Simulation summary

We ran the study of a defect (r2SCAN, against HSE06's band edges) on Cl_i in tetragonal Bi2O2Te [I4/mmm, tetragonal] and found that its defect formation energy for a midgap Fermi level, minimized over the allowed atomic chemical potentials is 2.52 eV and its interstitial formation energy at mid-gap (elemental reference) is 0.48 eV. We ran r2SCAN on the (120) face of tetragonal PdTe [P42/m, tetragonal] (remark: perhaps lowered by a distortion) and found that its surface energy σ is 0.6 J/m2. We ran r2SCAN on the (012) surface of BaCa2RuO5 [Immm] and found that its surface energy σ is 1.1 J/m2. We ran r2SCAN+rVV10 on Cu8Sn [I4/mmm] and found that its magnetic moment is 0.0 μB per atom. When interstitial H in In3GaSb4 [P-43m] is calculated with the study of a defect in HSE06 (with r2SCAN+rVV10's lattice and size correction), the HSE06 formation energy of H_i⁺ at the VBM (H2 gas reference) is 1.42 eV. We ran r2SCAN+U on monoclinic ZnMo8O10 [Cc, monoclinic] and found that its magnetic moment is 0.2 μB per atom. We ran r2SCAN+rVV10 on Ba5Tl2I2 [Cmce] and found that its E_form is -1.0 eV atom⁻¹. When PdAu3 [I4/mmm] is calculated with r2SCAN+rVV10, the magnetic moment is 0.0 μB per atom. When tetragonal Gd2Si [I4/mcm, tetragonal] is calculated with r2SCAN, with the LDA for the positron, the positron lifetime in the defect-free lattice is 187 ps. When trigonal GeSi2H [P-3m1, trigonal] is calculated with HSE06, the computed smallest valence-to-conduction band separation at the same k-point is 1.37 eV, the crystal density is 2.64 g/cm³ and the decomposition energy (negative if stable) is 38 meV per atom. We ran r2SCANh on monoclinic Ag2Ga2Se3S [C2, monoclinic] and found that its computed smallest valence-to-conduction band separation at the same k-point is 1.68 eV, its computed SOC-corrected band gap is 1.65 eV, its crystal density is 5.43 g/cm³ and its decomposition energy (negative if stable) is 2 meV per atom. We ran r2SCAN+rVV10 on Ca2Sn3O8 [R-3m] and found that its crystal density is 5.23 g/cm³, its decomposition energy (negative if stable) is 43 meV per atom and its E_coh per atom is 5.28 eV atom⁻¹. We ran r2SCAN on the (4-11) face of triclinic SrMg8Hg3Se12 [P1, triclinic] and found that its surface energy σ is 0.4 J/m2. When hexagonal SrGaSn [P63/mmc, hexagonal] is calculated with r2SCAN, the magnetic moment is 0.0 μB per atom. When beta-PrZnPO [R-3m, rhombohedral] is calculated with r2SCAN, the B_0 is 103 GPa. When Ti5NbMn4 [P4/mmm] is calculated with r2SCAN (remark: the magnetic order is undecided), the maximum atomic magnetic moment μ_max is 2.20 μB, the magnetic polarization J is 0.00 T and the absolute value of the spin polarization at E_F is 0.00 %. When rhombohedral Sb8Se3 [R-3m, rhombohedral] is calculated with r2SCAN+rVV10, the B_0 is 38 GPa. When Zr_La in high-temperature La2WO6 is calculated with the study of a defect in HSE06 (with r2SCAN's lattice and size correction), the donor level below the CBM (HSE06) is 0.79 eV and the deepest defect energy level above the VBM or below the CBM, whichever is closer (DFT-HSE06) is 0.98 eV. We ran r2SCAN on tetragonal Ti4GaSi7 [I-4m2, tetragonal] and found that its shear modulus is 115 GPa and its Young's modulus (Y) is 269 GPa. We ran BEEF-vdW against the same mixture relaxed again on orthorhombic Ba3Ge5 [Cmcm, orthorhombic] (compare: mixture) and found that its BEEF-vdW energy relative to the mixture of competing phases is 9 meV per atom. When dolomite-type MgSn(BO3)2 is calculated with HSE06, the computed smallest valence-to-conduction band separation at the same k-point is 6.00 eV. We ran r2SCAN on KPdSn2 [Cmcm] and found that its crystal density is 5.80 g/cm³, its decomposition energy (negative if stable) is 22 meV per atom, its E_coh per atom is 3.28 eV atom⁻¹ and its electronic density of states at the Fermi level N(E_F) is 0.36 per eV per atom. When Cu_i in hexagonal InAlO3 [P63/mmc, hexagonal] is calculated with r2SCAN, against HSE06's band edges (remark: with a trapped carrier that spread in a larger cell), the donor ionization energy is 0.07 eV. When tetragonal TlInTe2 is calculated with HSE06, the computed band-gap energy is 1.1 eV. Measurements on it find a band gap of 0.86 eV (indirect). When monoclinic K5P3O10 [C2/c, monoclinic] is calculated with DD-r2SCANH, the computed band-gap energy is 9.2 eV. We ran r2SCAN on the (230) face of orthorhombic HgCd3O4 [Pmn21, orthorhombic] (remark: perhaps lowered by a distortion) and found that its surface energy σ is 0.8 J/m2. When the (001) face of tetragonal YCuSb2 [P4/nmm, tetragonal] is calculated with r2SCAN, the vacuum work function is 4.8 eV. We ran r2SCAN+DMFT at 600 K with a fixed double counting, paramagnetic on cubic Co28Al [I-43m, cubic] (double counting: fixed, kelvin: 600) and found that its computed paramagnetic-phase band gap from dynamical mean-field theory is 0.0 eV. We ran r2SCAN on the (104) face of tetragonal Mn3FeAl4 [P4/mmm, tetragonal] and found that its r²SCAN adsorption energy of H is -0.54 eV, its r²SCAN adsorption energy of N is -0.52 eV and its difference in adsorption energies (H minus N) at the r²SCAN level is -0.02 eV. When trigonal Bi4SiSe7 [P-3m1, trigonal] is calculated with r2SCAN+rVV10, the volume is 28 Å³/atom. When trigonal Bi7Ge8IrTe20 [P3m1, trigonal] (non-spin-polarized) is calculated with r2SCAN+D4, the computed band-gap energy is 0.6 eV. We ran r2SCAN on the (101) face of orthorhombic CePt2Au3 [Imm2, orthorhombic] and found that its r²SCAN adsorption energy of H is -0.46 eV, its CO adsorption energy (r2SCAN) is -1.617 eV and its E_ads(H) − E_ads(CO) (r²SCAN) is 1.16 eV.